r²SCAN, against HSE06's band edges run on Al4C2SeS in I-4, Ca substituting for Al finished: defect's acceptor level, above the valence-band top = 1.67 eV, defect's deepest level, from the nearer band edge = 0.62 eV
r²SCAN+rVV10 run on BaRh2Zn3 in Cmcm finished: shear modulus = 25 GPa, Young's modulus = 70 GPa
DFT (r2SCAN) run on ordered Ta0.5Nb0.5O2 in C2/m finished: density = 6.90 g/cm³, energy above competing phases = 59 meV/atom, cohesive energy = 7.08 eV/atom
r²SCAN+rVV10 run on Ho5BeS4 in I4/m finished: energy of formation = -1.9 eV per atom
r²SCAN+rVV10 run on Hg24Zn7MoSe32 in C2 finished: calculated band gap = 0.0 eV
rVV10 run on HfTaSe in P4/nmm finished: net moment = 0.0 μB per atom
DFT (r2SCAN) run on Ba2Sr(PO4)2 in R-3m finished: shear modulus = 39 GPa, Young's modulus = 101 GPa
DFT (r2SCAN) run on PtSe2 (platinum diselenide) in R-3m, (0001) surface finished: surface energy = 0.0 J/m²